Calculated properties

r2SCAN ΔSCF on r2SCAN+rVV10 geometries gives a surface W atom (bonded to H and 10 W, and to C of the adsorbate; level with the adsorbate-free surface's top heavy atom; one of 2 alike) beside reacted SiMe2(NMe2)2 (split into C5H15N2Si (on W) and CH3 (on W)) on pristine W(110) (coverage 0.88 × 10¹⁴ cm⁻²) (remark: its lab check passed, but had no case like this; other products may be lower) a binding energy of the W 4f7/2 photoemission line (zero at the Fermi level, calibrated using one measured line) of 31.21 eV, a W 4f7/2 core-level shift with respect to the substrate line of -0.18 eV, an initial-state contribution to the W 4f7/2 core-level shift relative to the substrate peak of -0.02 eV and a W 4f7/2 core-level shift from the substrate line (final-state part only) of -0.16 eV.